Q: What does r2SCAN+rVV10 give for Tl2AgScCl6 (space group I4/m, tetragonal)?
A: The enthalpy of formation is -1.65 eV/atom.

Task: estimate the r2SCAN result for TaNi2Rh (space group P4/mmm, tetragonal).
Answer: enthalpy of formation -0.45 eV/atom

Task: estimate the r2SCAN+rVV10 result for NaGaBr2 (space group P4/mmm, tetragonal).
Answer: enthalpy of formation -1.12 eV/atom

Q: What does r2SCAN+rVV10 give for Na3Bi2MnSe6 (space group P-1, triclinic)?
A: The enthalpy of formation is -0.88 eV/atom.

Task: estimate the r2SCAN result for KAgIrF6 (space group P312, trigonal).
Answer: enthalpy of formation -1.93 eV/atom

Task: estimate the r2SCAN+rVV10 result for C2H6BaN8O4 (space group C2/c).
Answer: enthalpy of formation -0.67 eV/atom

Task: estimate the r2SCAN result for Sr8AgSn2 (space group C2/m, monoclinic).
Answer: enthalpy of formation -0.40 eV/atom

Task: estimate the r2SCAN result for Ir2TiIn (space group P4/mmm, tetragonal).
Answer: enthalpy of formation -0.64 eV/atom

Q: What does r2SCAN+rVV10 give for MgSn5Te6 (space group C2/m, monoclinic)?
A: The enthalpy of formation is -0.39 eV/atom.

Q: What does r2SCAN give for Ni9In2Sn (space group P4/mmm)?
A: The enthalpy of formation is -0.07 eV/atom.

Task: estimate the r2SCAN+rVV10 result for C12H9ClN2O (space group P-1, triclinic).
Answer: enthalpy of formation -0.10 eV/atom

Task: estimate the r2SCAN result for Y3Co8Sn4 (space group P63mc, hexagonal).
Answer: enthalpy of formation -0.27 eV/atom